Computed values

* B2CMn2Th (114) surface (#139): DFT-r2SCAN work function 3.5 eV
* B2BrCo4La3Si2 (#119): DFT-r2SCAN cell volume per atom 18 Å³ per atom
* Cl2La2O7Sb2 (#12): DFT-r2SCAN formation energy -2.4 eV atom⁻¹
* CaNb2O4 (#35), temperature: 1200: PET-MAD, by classical dynamics linear thermal expansivity α averaged over 300–1200 K in MD with a foundation potential 8.7 ppm/°C
* Ba9Pd6O2 (R3), (10-14) surface: DFT-r2SCAN surface energy per unit area 0.5 J/m^2
* Li2SrCaGa2N4 (P21/c): DFT-r2SCAN ρ 4.52 g/cc, energy relative to competing phases 10 meV per atom, cohesive energy of the solid 3.98 eV atom⁻¹
* GdMg11FeSi11O36 (Pm): HSEsol (remark: the magnetic order is undecided) largest local moment 6.83 μB, magnetisation μ0M 0.05 T, E(lowest non-FM order) − E(FM) -8 meV per magnetic atom
* SnTa3O6 (P63), neutral O vacancy, O-rich: DFT-r2SCAN E_f 5.4 eV